DFT results

crystal	symmetry	functional	result
La2Pd3PtGa2	P3m1, trigonal	DFT (r2SCAN)	E_f -0.93 eV atom⁻¹
Sr2ZnP2	Ibam	r²SCAN+rVV10 shifted to the HSE06 gap	calculated optical absorption onset relative to E_g 0.42 eV; absorption threshold for vertical transitions at α = 10 μm⁻¹ 2.62 eV; optical absorption coefficient for vertical transitions at a wavelength of 589 nm 3.2 per μm; ideal PCE at 0.5 μm absorber thickness (direct transitions only) 18.9 %